First-principles data

When the (100) surface of BeHg3Te4 (space group I-42m) (12.6 Å film) is calculated with HSE (remark: doubtful: the cells may differ in a second way, such as a distortion that only some of them made, so their differences needn't come from the stated change), the electron affinity (EA) is 3.81 eV.

We ran r²SCAN on a (11-20)-oriented surface of CsLaSTe (space group #160) (11.2 Å thick film) and found that its electron affinity (EA) is 2.12 eV.

When a (100)-oriented surface of sodium aurate (space group #63) (9.0 Å thick film) is calculated with HSE, the electron affinity (EA) is 3.20 eV.

When a (010)-oriented surface of MgCd2O3 (space group #9) (5.2 Å thick film) is calculated with GGA-PBEsol, the electron affinity (EA) is 4.23 eV.